According to r2SCAN ΔSCF on r2SCAN+rVV10 geometries, a surface Hf atom (bonded to 3 O and 3 F, and to O of the adsorbate; 2.5 Å below the adsorbate-free surface's top heavy atom) beside reacted acetic acid (split into C2H3O2 (on Hf) and H (on O)) on amorphous HfO2 with 6.7 F atoms/nm² (at a coverage of 0.84/nm²) (remark: its lab check passed, but had no case like this; one small patch, and a learned potential made the glass; the surface is metastable, as it has a lower form; other products may be lower; less sure for a transition metal in a compound) has a core-level Hf 4f7/2 binding-energy shift (relative to the substrate's own line) of 0.99 eV, an initial-state part of the Hf 4f7/2 shift (relative to the substrate's own line) of 0.74 eV and a final-state (screening) part of the Hf 4f7/2 shift (relative to the substrate's own line) of 0.25 eV.